DFT results

Crystal; Space group; System; experimental value; Functional; Remark; Result
niobium(II) oxide; Fm-3m; spin-unpolarized; NbO (Pm-3m): density = 7.3 g/cm³ (X-ray), cohesive energy = 7.3 eV per atom (heat of atomization of crystalline solid); r²SCAN; -; "crystal density 8.20 g cm⁻³; atomization energy per atom 6.02 eV per atom; density of states at the Fermi level 0.683 per eV per atom"
Zn3IrSr3; C2/m; -; -; r2SCAN+rVV10; -; "crystal density 5.83 g cm⁻³; energy relative to the most stable decomposition products 18 meV atom⁻¹; atomization energy per atom 2.90 eV per atom; density of states at the Fermi level 0.57 per eV per atom"
GaK3Se3; P2_1/c; neutral point defect Vac_Ga; -; r²SCAN; -; change in total supercell magnetisation on introducing a vacancy 1 Bohr magnetons
HfTe4; P2_1/m; (102) slab; -; r2SCAN+rVV10; perhaps lowered by a distortion; surface formation energy 0.23 J m⁻²
Sn2AgNa2; I4_1/amd; -; -; r2SCAN+rVV10; -; atomic volume 24.3 A^3/atom
Mg2GeO4; Fd-3m; start: r²SCAN; Mg2GeO4 (spinel, Fd-3m): optical gap = 5.1 eV (film, spectroscopic ellipsometry); GW (G0W0@r2SCAN); -; calculated band gap 6.56 eV
ZrYB4; Pmmm; -; -; r²SCAN; -; B0 201 GPa
Cr3Fe3Li4Sb2O16; Cm; -; -; r²SCAN; -; "crystal density 4.92 g cm⁻³; energy relative to the most stable decomposition products 18 meV atom⁻¹; atomization energy per atom 4.91 eV per atom"
Ti3Zr5Pb8O24; Pm; point defect N_i; -; the study of a defect in HSE06 (in r2SCAN's lattice); -; "HSE06 donor charge transition level below the conduction band minimum 2.16 eV; acceptor transition level of the defect above the valence band maximum (HSE06) 1.80 eV; deepest defect transition level measured from the nearer of the VBM and CBM (HSE06) 1.80 eV"
CaMg7Zn56O64; Cm; -; -; r²SCAN; -; total magnetic moment per atom 0.00 μ_B/atom
Zn7CdMg24S32; P-43m; -; -; r2SCANh; -; atomic volume 22.0 A^3/atom
Cr6Ni16Si7; Fm-3m; -; -; r²SCAN; -; enthalpy of formation -0.42 eV per atom
ecandrewsite (zinc metatitanate); -; (0001) slab; -; the study of adsorption in HSE06 (starting from r2SCAN's structures); -; "ΔE_ads(CO) at the HSE06 level -0.24 eV; ΔE_ads(H2O) at the HSE06 level -0.65 eV; E_ads(CO) − E_ads(H2O) (HSE06) 0.41 eV"
La4Ti9Si4O30; C2/m; -; -; r²SCAN; -; total magnetic moment per atom 0.00 μ_B/atom
In4As3P; Pmm2; -; -; r2SCAN+rVV10; -; B0 63 GPa
Cu3Y7Te12; P1; -; -; r2SCAN+rVV10; -; "shear modulus of elasticity 23 GPa; modulus of elasticity in tension 58 GPa"
Ni6YGe4; R-3m; (01-12) slab; -; r²SCAN; -; work function Φ 3.73 eV
BaMg11Ag; C2/m; -; -; r²SCAN; -; "shear modulus of elasticity 20 GPa; modulus of elasticity in tension 52 GPa"
Sr3Ga2O6; I4/mmm; -; -; G0W0@r2SCAN; -; calculated Eg^QP (G₀W₀) 3.41 eV
Cu2AgAsS4; Pmn2_1; -; -; r²SCAN; -; enthalpy of formation -0.24 eV per atom
Cu3Pt2; R-3m; -; -; r²SCAN; -; B0 207 GPa
SnTi3Y4O14; R-3m; -; -; DD-RSH-CAM with spin-orbit coupling; -; calculated band gap 5.99 eV
antimony thiophosphate; P-1; -; -; an optimally tuned hybrid (PBE-based); -; "short-range HFX fraction αSR (tuned) 28.2 %; spread of the Wannier function used for tuning 3.21 Å²"
Cu2GeSeS2; Imm2; -; -; r2SCAN+rVV10; -; "shear modulus of elasticity 34 GPa; modulus of elasticity in tension 89 GPa"
GaZrRh2; I4/mmm; (114) slab; -; r²SCAN; -; surface formation energy 2.02 J m⁻²
SrIr2Ge2; I4/mmm; (105) surface; -; GGA-PBEsol; -; surface formation energy 1.26 J m⁻²
C49 hafnium disilicide; Cmcm; point defect H_i; -; GGA-PBEsol; -; "Eb of one added H atom -0.92 eV; ΔV on adding one H atom 3.1 Å^3; Δμ_tot of the cell upon incorporation of a single H atom 0.00 Bohr magnetons"
Ba24FeSn7O40; C2; -; -; r2SCANh; -; atomic volume 18.9 A^3/atom
Ga3CoZr3; C2/m; -; -; r²SCAN; -; "shear modulus of elasticity 72 GPa; modulus of elasticity in tension 181 GPa"
Ba4AuSn11O16; P1; -; -; r²SCAN; -; "shear modulus of elasticity 15 GPa; modulus of elasticity in tension 39 GPa"
Ca14CdZnO16; P4mm; -; -; HSE; -; calculated band gap 4.48 eV
Sr2Si5N8; Pmn2_1; -; -; r2SCANh; -; total magnetic moment per atom 0.00 μ_B/atom